{"compound": "Ni2Rh2Zn", "space_group": "I4/mmm", "method": "r2SCAN", "remark": "the magnetic order is undecided", "maximum local moment m_max [Bohr magnetons]": 0.91, "magnetization [T]": 0.54, "magnitude of the spin polarization at the Fermi level [%]": 70, "E(lowest non-FM order) − E(FM) [meV per magnetic atom]": 1}
{"compound": "Rb₂AuBi intermetallic", "space_group": "#63", "method": "r2SCAN+rVV10", "bulk modulus K [GPa]": 17}
{"compound": "magnesium indium gallium selenide MgInGaSe₄", "space_group": "#82", "method": "G₀W₀@r2SCAN", "offset of the lowest direct bandgap above the fundamental bandgap in one-shot GW before excitonic corrections [eV]": 0.00}
{"compound": "KMn2H6", "space_group": "Fm-3m", "method": "r2SCAN", "ρ_calc [g/cm^3]": 2.47, "energy above the lowest-energy combination of other phases [meV atom⁻¹]": 105, "crystal binding energy relative to isolated atoms [eV atom⁻¹]": 2.40, "D(EF) [per eV per atom]": 0.07}
{"compound": "Ti₆Cr₆Ge₅Sb", "space_group": "#189", "method": "r2SCAN", "maximum local moment m_max [Bohr magnetons]": 2.54, "magnetization [T]": 0.45, "magnitude of the spin polarization at the Fermi level [%]": 14, "E(lowest non-FM order) − E(FM) [meV per magnetic atom]": 137}
{"compound": "copper zirconium ruthenium oxide Cu₂ZrRuO₆", "space_group": "#73", "method": "r2SCAN", "maximum local moment m_max [Bohr magnetons]": 1.02, "magnetization [T]": 0.00, "E(lowest non-FM order) − E(FM) [meV per magnetic atom]": -66}
{"compound": "calcium titanium oxide Ca₃TiO₅", "space_group": "#127", "method": "r2SCAN", "magnetic moment [μB/atom]": 0.00}
{"compound": "NH₄CuF₃", "space_group": "#43", "method": "r2SCAN+U", "formation enthalpy [eV atom⁻¹]": -1.24}
{"compound": "SnIrTeSe₆", "space_group": "#10", "method": "r2SCAN+rVV10", "cell volume per atom [Å³/atom]": 24.4}
{"compound": "lanthanum chromium molybdenum nitride LaCrMoN₄", "space_group": "#44", "method": "r2SCAN", "formation enthalpy [eV atom⁻¹]": -0.92}
{"compound": "Ta4Ir5As5", "space_group": "I-4", "system": "(231) surface", "method": "PBEsol", "remark": "may be polar", "surface energy per unit area [J m-2]": 1.96}
{"compound": "magnesium manganese bismuth telluride Mg₁₀MnBi₆Te₂", "space_group": "#156", "method": "r2SCAN+rVV10", "energy of exfoliation [meV/Å²]": 14.4}
{"compound": "CuMgOF₂", "space_group": "#9", "method": "r2SCAN", "ρ_calc [g/cm^3]": 4.37, "energy above the lowest-energy combination of other phases [meV atom⁻¹]": 241, "crystal binding energy relative to isolated atoms [eV atom⁻¹]": 4.41}
{"compound": "Mn5Al2Si3", "space_group": "P4/mmm", "method": "r2SCAN", "remark": "the magnetic order is undecided", "maximum local moment m_max [Bohr magnetons]": 2.76, "magnetization [T]": 0.00, "magnitude of the spin polarization at the Fermi level [%]": 0.00, "E(lowest non-FM order) − E(FM) [meV per magnetic atom]": -37}
{"compound": "lithium cadmium indium telluride LiCd₂InTe₄", "space_group": "#82", "method": "a photovoltaic cell's simulation (drift-diffusion, with HSE06's gap and AMSET on r2SCAN's bands)", "PV cell efficiency (lamp illumination) [%]": 23.5, "FF under lamp light [%]": 75, "Isc per watt of incident lamp light [mA/W]": 458, "Voc under lamp light [V]": 0.68}
{"compound": "sodium chromium nitride Na₂CrN₂", "space_group": "#72", "method": "PBEsol", "cell volume per atom [Å³/atom]": 12.9}
{"compound": "yttrium manganese iron oxide YMnFeO₄", "space_group": "#10", "method": "HSE06", "calculated energy band gap [eV]": 1.40}
{"compound": "CoPdCu3Zn3", "space_group": "R3m", "system": "double counting: fixed, bands: pbesol, kelvin: 600", "method": "PBEsol+DMFT at 600 K with a fixed double counting", "DMFT magnetic-ion character of the band-edge states (lesser of the two edge values, 0 if there is no gap or a broad band defines it) [%]": 0.00}
{"compound": "RbNaCoMnSe₃", "space_group": "#19", "method": "r2SCAN", "formation enthalpy [eV atom⁻¹]": -0.96}
{"compound": "niobium tungsten boride NbWB₂", "space_group": "#109", "method": "r2SCAN", "ρ_calc [g/cm^3]": 11.45, "energy above the lowest-energy combination of other phases [meV atom⁻¹]": -12, "crystal binding energy relative to isolated atoms [eV atom⁻¹]": 7.33, "D(EF) [per eV per atom]": 0.32}
{"compound": "LaCu3O2(CO3)", "space_group": "Pmn21", "method": "r2SCAN+rVV10", "formation enthalpy [eV atom⁻¹]": -1.63}
{"compound": "Cs₁₂Ba₆MnMo₁₁O₄₈", "space_group": "#1", "method": "r2SCAN+U", "remark": "the magnetic order is undecided", "maximum local moment m_max [Bohr magnetons]": 0.82, "magnetization [T]": 0.01, "E(lowest non-FM order) − E(FM) [meV per magnetic atom]": 0.0}
{"compound": "chromium nickel silicide CrNiSi₂", "space_group": "#55", "method": "r2SCAN", "cell volume per atom [Å³/atom]": 12.1}
{"compound": "calcium aluminum tantalum sulfide CaAl₂TaS₆", "space_group": "#2", "method": "r2SCAN", "cell volume per atom [Å³/atom]": 23.7}